DFT results

- LiY12Co6 in Im-3: r2SCAN meta-GGA (remark: the magnetic order is undecided) net moment 0.01 μB/atom